| Compound | Symmetry | System | Method | Remark | Result |
|---|---|---|---|---|---|
| amorphous Al2O3 with 7.2 F/nm² | - | reaction Al* + F* + Ga(NMe2)3(g) → Al(NMe2)* + GaF(NMe2)2(g) at a top Al atom (originally bonded to 2 O and 2 F), in-plane supercell area: 1.11 nm2 | HSE06-D3(BJ)//r²SCAN+rVV10 | not checked against measurements; one patch of a glass that a learned potential made; the surface is metastable, as it has a lower form | reaction energy of the ligand's uptake 0.19 eV |
| gaseous [ZnCl2]2 | - | name: zinc dichloride dimer | r²SCAN-D4//ωB97X-D3(BJ) | not checked against measurements | adiabatic ionization energy 10.50 eV; vertical electron affinity 0.72 eV; adiabatic electron affinity (the anion is rearranged) 2.00 eV; anion vertical detachment energy (the anion is rearranged) 3.70 eV |
| F_O in amorphous In-Ga-Zn-O (In:Ga:Zn = 2:1:1) | - | O site originally coordinated by Ga (1.84 Å), Zn (1.86 Å) and In (2.14 Å), EF at the CBM, referenced to ½F2 and ½O2 | HSE06 | a learned potential made the glass; not checked against measurements; one site in one model; includes a lasting rearrangement of the glass | formation energy (charge +1) -1.34 eV |
| adsorbate-free Mo (110) facet | - | C atom (in C6H6N; bonded to H and 2 C, and to Mo of the surface; C-C 1.43 to 1.45 Å, C-surface Mo 2.39 Å) of the adsorbed product of the step aniline → NHPh* + H* (aniline dissociates at a bond to H), adsorbed at a surface density of 0.89 × 10¹⁴ per cm² | r²SCAN+rVV10 | the product may have lower forms | bond length C-H 1.10 Å; height above the adsorbate-free surface's top heavy atom 2.1 Å |
| GaInZnO4 | R3m | F in an interstitial position (F_i), ordered model, q = -1 | HSE06 | its small supercell probably lowers the symmetry | on-site force constant of F (softest direction) 4.4 eV/Å²; on-site force constant of F (intermediate direction) 21.5 eV/Å²; on-site force constant of F (stiffest direction) 21.7 eV/Å² |
| bare monoclinic HfO2(001) | - | ordered monolayer of the thiol C12H26S (R-SH → RS* + H*, R = dodecyl, H* on a surface anion), 3.79 molecules per nm², 1 per cell | rev-vdW-DF2 | - | number of gauche bonds in the tails 0 per cell; mean number of bonds to the surface 2 per molecule; mean bond length from the molecule's S to the surface's Hf 2.79 Å |
| initially unpassivated RuAl(110) with chlorine adsorbed to an areal density of 16.0 atoms/nm² | - | removal of one surface atom as AlCl3(g), in-plane supercell area: 1.00 nm2 | rev-vdW-DF2//r²SCAN+rVV10 | not checked against measurements; a rebuilt layer, which a real surface needn't reach; an upper bound; r2SCAN+rVV10's magnetism here may be an artefact | removal energy (at the easiest site found, with any ligands taken from the surface) 0.56 eV |
| amorphous SiO2 surface bearing 4.1 OH groups per nm² | - | reaction O-H* + AlMe2(OiPr) → O-AlMe(OiPr)* + CH4 (first ligand exchange), 1.45 nm² simulation cell | ωB97M-V//r²SCAN+rVV10 | not checked against measurements; includes a rearrangement after desorption; one patch of a glass that a learned potential made; the reference surface relaxed to a lower form | desorption energy of the gaseous product -0.72 eV |
| MoSi2 | I4/mmm | freestanding 0.91 nm thick membrane with (110) surface orientation, made, [1-10] transport, 4 ML slab, 300 K | PBEsol + non-self-consistent spin-orbit coupling on rescaled r²SCAN geometries | not checked against measurements | ballistic conductance per width (Fermi level shifted by -0.2 eV) 5.70 G₀/nm; ballistic conductance per width (Fermi level shifted by -0.1 eV) 5.54 G₀/nm; ballistic conductance per width (Fermi level shifted by +0.1 eV) 5.68 G₀/nm; ballistic conductance per width (Fermi level shifted by +0.2 eV) 6.80 G₀/nm |
| gas-phase ligand exchange between NbBr5 and Al(C2H5)3 to form Nb(C2H5)Br4 and Al(C2H5)2Br | - | - | ωB97M-V//ωB97X-D3(BJ) | not checked against measurements | transition-state enthalpy at 298 K (relative to the separated reactants, singlet path, step 2 of 2) -75.6 kJ/mol |
| gaseous [(ZnF2)2]⁺ | - | doublet, rearranged, cation of: zinc difluoride dimer | ωB97X-D3(BJ) | - | Zn-Zn distance 3.723 Å; shortest Zn-F distance 1.714 Å |
| a-SiOC (9 at.% C, H-free, Si42C10O64 supercell) | - | reaction Si-O + H2O → Si-OH + H-O of one molecule with one Si-O bond, single typical site: bond length 1.63 Å, Si under attack with 4 O neighbors, departing O with 2 Si neighbors and a bond angle of 134° | rev-vdW-DF2 on r²SCAN+rVV10 geometries | barely checked against measurements; the glass is a bond-switching model; probably about 0.2 eV too low, to judge by coupled cluster on molecules; the attacked bond doesn't fully break | transition-state energy (relative to the free gas and the empty glass) 1.29 eV; activation barrier (from the molecule's lowest state beside the bond) 1.32 eV |
| SiC | F-43m | recoiling C atom, bonded to 4 Si, 184-atom cell at 0 K, kicked about 3° off [110], 33° from pointing at a bonded neighbour, on a line that passes 0.2 Å from the C atom 3.1 Å ahead, one trajectory after a recoil of 24.8 eV | r²SCAN molecular dynamics | - | number of vacant C sites left 0.00; number of vacant Si sites left 0.00; number of atoms left out of place (interstitial, shifted or on another element's site) 2; number of atoms that took a like atom's site 0.00; final distance of the struck atom from its site 2.0 Å |
| bare (110) face of tungsten | - | reaction [CH3S]* + MoCl5 → Cl* + [CH3S]MoCl4 at a full inhibitor layer of methanethiol (bound by MeSH → CH3S* + ½ H2; 8.1 per nm²), less one molecule per cell,, 10 Pa gas pressure, 1.48 nm² cell | transition-state theory on optB88-vdW//r²SCAN+rVV10 | not checked against measurements; each molecule is taken to wait as the bound ion; from a constrained structure, not a true saddle; the adsorbed precursor is ionized, so this holds only at about one per cell; the products lie above the transition state; the reference layer relaxed to a lower form; with estimated vibrations | Arrhenius activation energy of the reaction from the adsorbed state (400 °C) 1.57 eV; log10 of the rate constant of the reaction from the adsorbed state in s⁻¹ (400 °C) -0.4 |
| a-Si3N4 with an areal density of 4.3 per nm² for NH2 and 4.3 per nm² for NH | - | MoCl5 adsorbed on a full inhibitor layer of acetic acid (bound by AcOH + NH2* → C2H3O2* + NH3; 4.3 per nm²), 10 Pa gas pressure, 1.16 nm² cell | transition-state theory on HSE06-D3(BJ)//r²SCAN+rVV10 | not checked against measurements; one patch of a glass that a learned potential made; the slab has a lower form; with estimated vibrations | log10 of the equilibrium fractional coverage by the intact molecule, ignoring reactions (400 °C) -8.8 |
| adsorbed CO2 on Cu(111) | - | - | optB88-vdW//rev-vdW-DF2 | the same calculation in rev-vdW-DF2 missed its lab check on binding energies | harmonic free energy of adsorption at 10 Pa (200 °C) 0.75 eV; harmonic free energy of adsorption at 10 Pa (300 °C) 0.94 eV; harmonic free energy of adsorption at 10 Pa (400 °C) 1.12 eV |
| Sn(NMe2)4 adsorbed on Si(110), with one H on each top Si atom | - | intact molecule, surface coverage 0.80 nm^-2 | ωB97M-V//r²SCAN+rVV10 | not checked against measurements | adsorption energy (negative if bound) -0.70 eV |
| bare (0001) face of ruthenium | - | reaction HfCp(NMe2)3 → C11H22HfN3* + H* (by C-H scission; HfCp(NMe2)3 = (cyclopentadienyl)tris(dimethylamido)hafnium) at a full inhibitor layer of benzenethiol (bound by PhSH → C6H5* + S* + ½ H2; 1.9 per nm²), 1.57 nm² periodic slab model | rev-vdW-DF2//r²SCAN+rVV10 | not checked against measurements; a product has no bond to the surface, and might desorb; the inhibitors move aside, over an unknown barrier | reaction energy (from the separated reactants to the adsorbed products) 0.47 eV |
| dissociation of adsorbed CH3CHCH2 into CH3CHCH* and H* on Si-terminated t-WSi2(112) (tetragonal) | - | - | RPBE//rev-vdW-DF2 | - | activation barrier from the adsorbed reactant 1.29 eV; energy of the transition state relative to the gas-phase reactant 0.71 eV |
| Zn-Si co-doped wurtzite AlN with 16.7% Zn and 16.7% Si on the cation sites | - | σ = 0, monodomain, single SQS configuration, Al32Zn8Si8N48 | r²SCAN+rVV10 | this method missed its lab check | piezoelectric constant d33 4.1 pm/V; piezoelectric constant d31 -1.8 pm/V; piezoelectric constant d15 -2.8 pm/V; piezoelectric constant d33,f of a clamped film (along c) 3.07 pm/V |
| an O vacancy near the interface of monoclinic HfO2(001) on amorphous SiO2 | - | 3.4 Å into the monoclinic HfO2 from interface 1, at a site bonded to 3 Hf | r²SCAN | one site in one model; a metastable level in HSE06; a nearby site is lower; a lower state of another sort isn't counted; the same calculation in HSE06 missed its lab check | transition level above valence band of monoclinic HfO2 (+1/0) 3.34 eV |
| SiO2 on a 4H-SiC(11-20) substrate | - | O vacancy (charge +1; spin moment 1 μB; 0.6 Å into the amorphous SiO2 from the interface; nearest its centre are C at 1.7 Å, Si at 2.2 Å and O at 2.3 Å) in a stack | PBEsol on HSE06 geometries | atoms' shifts narrowly missed their lab check; one small model of the interface | initial-state C 1s binding-energy shift caused by the defect (one atom 2.9 Å from the defect's centre) 0.65 eV; initial-state O 1s binding-energy shift caused by the defect (one atom 2.9 Å from the defect's centre) 0.46 eV; initial-state O 1s binding-energy shift caused by the defect (one atom 3.0 Å from the defect's centre) 0.70 eV; initial-state Si 2p binding-energy shift caused by the defect (one atom 3.1 Å from the defect's centre) 0.20 eV; initial-state Si 2p binding-energy shift caused by the defect (one atom 3.4 Å from the defect's centre, the lower in value of 2 sorts there) 0.55 eV; initial-state Si 2p binding-energy shift caused by the defect (one atom 3.4 Å from the defect's centre, the higher in value of 2 sorts there) 0.69 eV |
| crystalline AlF3 | R-3c | etch reaction AlF3(s) + 2 H(Me2amd)(g) → AlF(Me2amd)2(g) + 2 HF(g) (Me2amd = N,N'-dimethylacetamidinate) | HSE06-D3(BJ)//r²SCAN+rVV10 | only r2SCAN+rVV10 has a lab check's verdict | overall reaction energy per atom removed 3.20 eV |
| Cl-terminated Si0.5Ge0.5(100)-(2×1) surface with one Cl per dimer atom | - | etch step (*Ge)GeCl3 + Cl(g) → *Ge• + GeCl4(g) (Cl• breaking the last Ge-Ge back bond; once the site has reacted with 2 Cl2), site with one Ge initially bonded to three Cl (2.17, 2.17, 2.18 Å) and one Ge (2.57 Å), cell area 1.22 nm² | HSE06-D3(BJ)//r²SCAN+rVV10 with a ωB97M-V cluster correction | r2SCAN+rVV10 missed its lab check on barriers; a lower path may exist; includes the strain of a crowded layer; one random arrangement of the alloy; semilocal DFT tends to lower or remove radicals' barriers; without the halogen atom's spin-orbit coupling | transition-state energy (relative to the separated reactants) 0.35 eV |
| ZrO2 in the amorphous state | - | one H2O molecule, most stable site in a single supercell, center 1.54 Å from the nearest unperturbed host atom, shortest guest–host distance d(H–O) = 1.49 Å, static | r²SCAN+rVV10 | a learned potential made the glass; bonds of the glass change; for the intact gas, which may also react with the glass | Bader charge of the molecule -0.03 e; longest bond length in the molecule 1.029 Å; largest displacement of an atom of the glass 0.97 Å; strain energy of the glass 1.07 eV |
| amorphous InGaZnO_x (In/Ga/Zn molar ratio 2/1/2) | - | O atom (bonded to 2 In and 1 Ga; 2.69 Å from the defect) at interstitial H (charge -1; as H on metal; nearest metals Ga at 1.6 Å, Ga at 2.1 Å, Zn at 2.9 Å, Ga at 3.2 Å and Ga at 3.2 Å) | r²SCAN | such values missed their lab check; a learned potential made the glass; usually not the lowest form at this charge | quadrupole coupling C_Q of ¹⁷O 5.66 MHz; field-gradient asymmetry η 0.18 |
| SiH⁺ formation from gas-phase SiHI (e⁻ + SiHI → SiH⁺ + I + 2e⁻) | - | - | r²SCAN-D4//ωB97X-D3(BJ) | not checked against measurements | thermochemical threshold energy at 0 K 11.24 eV |
| an isolated pair of neutral Pd and Ta atoms | - | lowest electronic state found, relative to the separate atoms | scalar-relativistic PBE0 | not checked against measurements; lacks spin-orbit coupling, which matters here | interaction energy (1.8 Å apart) 1.222 eV; interaction energy (2 Å apart) -1.670 eV; interaction energy (2.2 Å apart) -2.508 eV |
| 3C-SiC (F-43m) with Te on 3.12% of the Si sites (1.5×10²¹ cm⁻³) | - | periodic array of neutral dopants, at the undoped r2SCAN lattice, site symmetry -43m, no spin-orbit coupling | r²SCAN | not checked against measurements; another form is close in energy, and other methods may prefer it | Fermi level above the conduction band edge (undoped host with as many electrons in jellium) 0.963 eV |
| C2F5⁺ → CF2⁺ + CF3 (gas phase) | - | parent molecule: pentafluoroethyl radical | ωB97M-V//ωB97X-D3(BJ) | not checked against measurements | dissociation energy at 0 K 4.63 eV |
| second TS of Si-N bond scission by H2SO4 in aqueous solution (Si(OH)3-N(SiH3)2 cluster model of silicon nitride) | - | 3 further explicit waters, etchant at 1 mol/L, its parts already together, associative path; at this point: Si-N breaks | ωB97M-V/SMD//B3LYP-D4 | - | Si-N Wiberg bond order (bond to the leaving group) 0.18; intrinsic atomic orbital charge on the central Si 1.89 e; intrinsic atomic orbital charge on the leaving N -1.14 e |
| sublimation In2(C7H10F6NO2)2(Me)4(s) → In2(C7H10F6NO2)2(Me)4(g) (C7H10F6NO2 has SMILES COCCNCC([O-])(C(F)(F)F)C(F)(F)F) | - | P21/c molecular crystal with 2 formula units in the primitive unit cell | rev-vdW-DF2 | this method missed its lab check on differences between like compounds | change in zero-point energy on sublimation -6.4 kJ/mol |